Computed values

Q: What does PBE give for AlGa3N2Sb2 (Pmm2, No. 25)?
A: The average volume per atom is 19 Å^3/atom.